Computed values

Ga-Zn-O in the amorphous phase (Ga:Zn at. ratio 5:1), Ga atom (neighbours O at 1.85, 1.88, 1.98 and 2.16 Å; H at 1.62 Å; nearest metal Ga at 2.83 Å; 1.62 Å from the defect) at an O vacancy holding one H (charge 0; as H on metal; the missing O was bonded to 3 Ga and 1 Zn; nearest metals Ga at 1.6 Å, Ga at 1.9 Å, Ga at 2.0 Å, Zn at 2.6 Å and Ga at 3.5 Å) / HSE06 on r2SCAN geometries (remark: not checked against measurements; a learned potential made the glass; this method's Ga and In couplings were 30 to 70% too small in two measured radicals; the isotropic part lacks core polarization; this form is never the stable one in HSE06) / isotropic average Tr(A)/3 of the ⁶⁹Ga hyperfine tensor: 423 MHz / principal value of A(⁶⁹Ga) with the smallest magnitude: 403 MHz / intermediate-magnitude ⁶⁹Ga A-tensor principal component: 403 MHz / ⁶⁹Ga hyperfine coupling Azz (largest-magnitude principal value): 464 MHz
Ga-Zn-O in the amorphous phase (Ga:Zn at. ratio 2:1), Ga atom (neighbours O at 1.83, 1.86, 1.87 and 1.88 Å; nearest metal Zn at 3.02 Å; 4.62 Å from the defect) at an O vacancy (charge +1; the missing O was bonded to 2 Ga and 1 Zn; nearest metals Ga at 1.9 Å, Zn at 2.5 Å, Zn at 2.9 Å, Ga at 3.2 Å and Ga at 3.5 Å) / LAK on r2SCAN geometries (remark: not checked against measurements; a learned potential made the glass; the isotropic part lacks core polarization; this form is never the stable one in HSE06) / isotropic average Tr(A)/3 of the ⁶⁹Ga hyperfine tensor: 236 MHz / principal value of A(⁶⁹Ga) with the smallest magnitude: 228 MHz / intermediate-magnitude ⁶⁹Ga A-tensor principal component: 229 MHz / ⁶⁹Ga hyperfine coupling Azz (largest-magnitude principal value): 251 MHz